r2SCAN+U gives Cu2NiGeO4 (#10) a number of electrons in occupied 4p states per Ge atom of 0.9, an occupied Ge 4p band centre relative to the VBM of -6.93 eV, a number of electrons in occupied 2p states per O atom of 5.1 and an occupied O 2p band centre relative to the VBM of -5.16 eV.
r²SCAN predicts that Pd8PtSb2 (palladium platinum antimonide) (#12) has an absorptive part of the interband relative permittivity at 0.5 eV of 101, an absorptive part of the interband relative permittivity at 0.75 eV of 63, an absorptive part of the interband relative permittivity at 1 eV of 42, an absorptive part of the interband relative permittivity at 1.25 eV of 32, an absorptive part of the interband relative permittivity at 1.5 eV of 25 and an absorptive part of the interband relative permittivity at 2 eV of 18.